compound  space group  system  functional  remark  result
AlGaTe3  Imm2  1 + 1 superlattice  PBE0  -  median energy of the optical transitions 6.003 eV
hexagonal BaAgSb  P6<sub>3</sub>/mmc  -  PET-MAD-S 1.6 (machine-learned potential)  -  formation energy -0.94 eV per atom
orthorhombic V<sub>2</sub>RuPt  Pmmm  superlattice with 4/4 periodicity  SCAN+rVV10  -  density of states within about 0.4 eV of the Fermi level 1.020 states/eV per atom
tetragonal Mn<sub>2</sub>Rh<sub>2</sub>Co<sub>2</sub>AlGa  P-4m2  superlattice with 1/1 periodicity  SOGGA  -  volume 12.2 Å³ per atom
MgMnSe2  P4/mmm  3 + 3 superlattice  HISS  not the ground state  largest spin moment on one atom 4.712 μB
CuPN2  I-42d  -  TASK  -  calculated band gap 2.39 eV
monoclinic Zn<sub>2</sub>SiGeP<sub>4</sub>  Pc  superlattice with 2/2 periodicity  PBEsol  -  formation energy -0.16 eV per atom
orthorhombic Co<sub>2</sub>AlGaGe<sub>2</sub>  Pmc2<sub>1</sub>  superlattice with 1/1 periodicity  PBEsol  -  volume 14.2 Å³ per atom